First-principles data

| Crystal | Symmetry | System | Functional | Result |
|---|---|---|---|---|
| Nb8Cd | I4/mmm | - | r2SCAN+D3(BJ)-ATM | atomic volume 18.1 Å3/atom |
| trigonal Ca$_{3}$Cu$_{4}$Sr | P3m1 | -2% axial strain in the [1$\bar{1}$00] direction | HSE | electronic DOS in a window of about ±0.2 eV centered on the Fermi energy 0.448 states/eV per atom |
| monoclinic BeMgS$_{6}$Zn$_{4}$ | Cm | - | r2SCAN0 | calculated band gap E$_{g}$ 4.89 eV |
| tetragonal Pt$_{4}$S | P$\bar{4}$2$_{1}$c | P = 2.5 GPa | r²SCAN | calculated band gap E$_{g}$ 0.00 eV |
| orthorhombic MgO$_{3}$V | Cmcm | -3% (010) biaxial strain, out-of-plane dimension fixed | r²SCAN | mean nearest-neighbour (NN) spacing 1.802 Å; smallest first-neighbour distance of oxygen 1.652 Å; d$_{max}$ from O to its first coordination shell 1.989 Å |
| CdZn4S2Se3 | R3m | - | HSE | calculated smallest direct gap 2.356 eV |
| CdHg4Se3STe | C2221 | -2% biaxial strain in the (010) plane | PET-MAD-S 1.6 (machine-learned potential) | atomic volume 29.6 Å3/atom |
| CaAgZnSi2 | I-4m2 | - | GGA-PBEsol | elastic tensor component C$_{33}$ 172.9 GPa; elastic tensor component C$_{44}$ 57.50 GPa; polycrystalline Poisson's ratio ν (Hill average) 0.256; speed of sound (longitudinal, polycrystalline) 5.486 km s⁻¹; polycrystalline transverse sound velocity 3.142 km s⁻¹; Debye temperature Θ$_{D}$ from the average sound velocity 397.0 K |